First-principles data

Q: What does DFT (PBE) give for the W_Ti⁰ defect (site 1 of 2) in NbWTi2O8 in Cm, monoclinic (calculated in a cell of 36 atoms)?
A: The electronic density of states near the Fermi level (within about 0.4 eV) is 0.268 states/eV per atom.

Q: What does DFT (PBEsol) give for Fe6PtNi in P4/mmm, tetragonal?
A: The a-axis lattice constant is 3.908 Å and the cell length c is 6.184 Å.

Q: What does r2SCAN+D3(BJ)-ATM give for the (110) surface of CuZr2 in C2/m (9.0 Å film)?
A: The electronic density of states near the Fermi level (within about 0.2 eV) is 1.045 states/eV per atom.

When Si0.5Ge0.5 (alloy, amorphous) is measured, the optical gap is 1.43 eV (film, hydrogenated a-Si,Ge:H, about 50 at.% Ge, magnetron sputtered, Tauc plot).
Q: What does DFT (PBE) give for the (010) ordered Si0.5Ge0.5 surface in Cm, monoclinic (H-terminated 5.9 Å slab)?
A: The calculated bandgap energy is 1.4 eV.

Q: What does PET-MAD-S 1.6 (machine-learned potential) give for the V_S⁰ defect (next to 2 Hf and 1 Ta) in HfZrTa2S8 in P2/m, monoclinic (24-atom supercell, referenced to the pure elements) (remark: doubtful: it includes the strain energy of another functional's geometry)?
A: The ΔE_f is 3.8 eV.

Task: estimate the MACE-MPA-0 (machine-learned potential) result for Pb2ZrHfO6 in R3m, rhombohedral.
Answer: E_f -2.7 eV/atom

Q: What does DFT-LDA give for the (100) Co3Pd surface in Imm2, orthorhombic (thickness t = 6.4 Å)?
A: The electronic density of states near the Fermi level (within about 0.2 eV) is 1.388 states/eV per atom, the spin polarization near the Fermi level is -74.87 % and the largest on-site spin moment is 1.978 μB.

Q: What does SevenNet-0 (machine-learned potential) give for Pt3ZnO6 in Cmmm, orthorhombic?
A: The V/N is 12 Å3/atom.